Within ensemble Monte Carlo (on r2SCAN's valleys corrected by HSE06, with an input set by hand), CuMg2InS4 [I-42m] (bands: hse06, direction: fastest, kelvin: 600, field: 100, length: 50, screening: 0.0239) (remark: with an input chosen by hand) is found to have an average electron transit velocity for the first 50 nm traveled in a 100 kV/cm field at 600 K of 1.66 10⁷ cm/s and a Monte Carlo electron mobility along the field at 600 K of 340 cm²/Vs.